First-principles data

2H-CuInO2 was studied in r²SCAN, where its formation energy equals -1.32 eV/atom.
Within G₀W₀@r2SCAN, before the exciton, CaInBr3 (Cmcm) is found to have a calculated band gap by G0W0, before the exciton of 4.93 eV.
Ag2AuBa3Bi3 (Cmcm) (nonmagnetic calculation) was studied in r²SCAN, where its volume equals 33.4 Å³/atom.
HO6V3 (Cm) was studied in r²SCAN, where its largest atomic moment equals 1.30 μB, its magnetisation equals 0.49 T and its lead of parallel spins over the best other order equals 6 meV per magnetic atom.
F2Li2O4PV (C2) was studied in r2SCAN+U (remark: the magnetic order is undecided), where its largest atomic moment equals 1.56 μB, its magnetisation equals 0.00 T and its lead of parallel spins over the best other order equals 0.0 meV per magnetic atom.
Within r2SCAN+U+rVV10, Na2MoCl4 (P4/mmm) is found to have a volume of 24.2 Å³/atom.
Within HSE, SiO(SO4) (C2/c) is found to have a formation energy of -1.80 eV/atom.
YZrF7 (Imma) was studied in GGA-PBE, where its volume equals 21.6 Å³/atom.
Within r2SCAN+U, CdNiF6 (R-3) is found to have a net magnetic moment of 0.00 μB/atom.
MnO (F-43m) (start: HSE06) was studied in G₀W₀@HSE06, where its band gap by G0W0 from HSE06 equals 2.50 eV, its least direct gap within one spin by G0W0 from HSE06 equals 2.53 eV, its splitting of the conduction edge between the spins by G0W0 from HSE06 equals 0.00 eV and its splitting of the valence edge between the spins by G0W0 from HSE06 equals 0.00 eV. In experiments on MnO (Fm-3m), the band gap is 3.7 eV.
Fe2O12Si3Sr3 (Ia-3d) was studied in r²SCAN, where its density equals 4.56 g/cm³, its energy above competing phases equals 59 meV/atom and its cohesive energy equals 5.96 eV/atom.
Rb2FeF6 (I4/mmm) was studied in GGA-PBE, where its volume equals 18.2 Å³/atom.
CaF6Ni (R-3) was studied in r²SCAN, where its formation energy equals -2.67 eV/atom.
Within GGA-PBE, B4N3Sc5 (P-3m1) is found to have a volume of 10.8 Å³/atom.
Within PBE0, Cl3Li2Na (Cmc21) is found to have a band gap by PBE0 of 7.39 eV.
LiPrSb2 (P4/nmm) was studied in r2SCAN+rVV10, where its formation energy equals -1.01 eV/atom.